With DFT-LDA, we obtain for the P_Si defect (next to 4 C) in monoclinic GeSi3C3Sn in #8 (16.7% P substitution) a DOS within ~0.4 eV of EF of 0.179 states/eV per atom. With r²SCAN, we obtain for the Va_Ge^{0} defect (site 2 of 3) in monoclinic Si5C2Ge3 in #8 (supercell of 30 atoms) a mean radial displacement of the defect's first coordination shell (positive outward) of -0.302 angstrom and a maximum displacement of a host atom from its unrelaxed position of 0.528 angstrom. With PBEsol0, we obtain for monoclinic BaSr3Zr4O12 in #6 a computed band gap Eg of 5.77 eV. With GGA-PBE, we obtain for the (11-20) surface of wurtzite InP in P63mc (8.3 Å film) (remark: doubtful: it includes the strain energy of another functional's geometry) an E_surf of 0.51 J m⁻². In the lab, InP (F-43m) shows a surface energy of 0.86 J/m² (single crystal, (110) face, indentation bend fracture). With DFT-LDA, we obtain for a (100)-oriented film of Ga5As2Sb3 (approx. thickness: 8 Å, orientation: {110} (parent cubic basis), substitution: P for outermost As) a computed minimum direct energy gap of 0.760 eV. Calculations on a (0001) slab of hexagonal praseodymium (Pr) in #194 (t_film = 8.3 Å) with GGA-PBEsol yield a computed band gap Eg of 0.00 eV. Experiment gives bulk Pr (phase not stated) a band gap of 0 eV (metallic, no gap). With RPBE, we obtain for rhombohedral Ge3Si3SeN7 in #146 (dopants close together) (remark: doubtful: it includes the strain energy of another functional's geometry) a pair interaction energy (negative = attractive) of -2.940 eV. With GGA-PBE, we obtain for monoclinic Ba2SrPbTi4O12 in #8 an average distance from Sr to its 12 nearest neighbors of 2.828 angstrom and an average distance from Pb to its 12 nearest neighbors of 2.853 angstrom. Calculations on BiSbSTe2 in R3m with PET-OMat-S+D3(BJ) (machine-learned potential) (remark: without LO-TO splitting) yield a highest phonon wavenumber at q = 0 (without LO–TO splitting) of 209 1/cm. Calculations on a (110) slab of rutile-type silicon(IV) oxide (t_film = 11.9 Å) with GGA-PBE yield an electron affinity χ of 3.98 eV. As measured, SiO2 (amorphous) has an electron affinity of 0.9 eV (298 K). With GGA-PBE, we obtain for the Va_Ga^{0} defect in tetragonal gallium monophosphide (GaP) in #119 (biaxially strained by +1.2% in the (001) plane, cell of 32 atoms) (remark: doubtful: the moment doesn't fit the electron count, so bands are partly filled on this k-mesh) a total spin moment per cell of 1.837 μB and a max. atomic spin moment ms of 0.157 μB. With GGA-PBE, we obtain for orthorhombic chromium(III) oxide chloride (CrOCl) in #59 a direction-averaged hole mass mh (harmonic mean) of 0.958 m_e and a max. atomic spin moment ms of 3.057 μB.